formula & case & functional & remark & position of the +1/0 charge transition level relative to the valence-band maximum of 4H-SiC [eV] \\
\hline
C on Si's site near the interface of nitrided SiO2 on the polar faces of 4H-SiC & 1.1 Å into the 4H-SiC from interface 2, the C face, (000-1), of 4H-SiC against nitrided SiO2, at a site bonded to 2 C + 2 N & TASK & one site in one model; includes a wider rearrangement of the stack; its rebonding leaves an atom further out short of a bond; the same calculation in HSE06 missed its lab check & 0.51 \\